- In4Sc2O9 (P-3c1, trigonal): PBEsol total magnetic moment per atom 0.00 Bohr magnetons per atom
- PtRb2C2 (P-3m1, trigonal): HSE06 calculated electronic band gap 1.81 eV
- Pt6MnHf (Fm-3m, cubic), elements: metals: r2SCAN ΔE for the lowest-energy site swap of two unlike atoms -0.32 eV
- ReLa4Si5O18 (P1, triclinic): HSE06 calculated electronic band gap 2.82 eV
- AlInN2 (P3m1, trigonal): r2SCAN ion-clamped dielectric constant (r²SCAN) 5.61
- Sc2TeS2 (Immm, orthorhombic): r2SCAN+rVV10 calculated electronic band gap 1.08 eV
- YPdZn (Pnma): r2SCAN cell volume per atom 19.4 Å³/atom
- Ag8MnAs7Se16 (P-1): r2SCANh maximum local magnetic moment 4.44 μ_B, magnetization 0.08 T
- SnHgAg2TeSe3 (101) (P1, triclinic): r2SCAN surface energy σ 0.24 J/m²
- SnCu2Se2S (Cmc21, orthorhombic): r2SCAN+rVV10 bulk elastic modulus 69 GPa
- YNdTe2 (R3m, rhombohedral): r2SCAN+rVV10 bulk elastic modulus 65 GPa
- Sc4Se3S2 (31-2) (C2/m, monoclinic): r2SCAN surface energy σ 0.51 J/m²
- Gd4As3 (I-43d, cubic): r2SCAN+rVV10 formation energy per atom -1.51 eV per atom
- Ti2CaO5 (Pmmn, orthorhombic): HSE06 with spin-orbit coupling where it matters, over all directions electron band mass 1.25 m_e
- SmRbSe2 (R-3m, rhombohedral): r2SCAN+rVV10 crystallographic density D_x 5.22 g/cm3, energy above the lowest-energy combination of other phases -168 meV atom⁻¹
- MnGa7B8F32 (P1, triclinic): r2SCAN formation energy per atom -2.62 eV per atom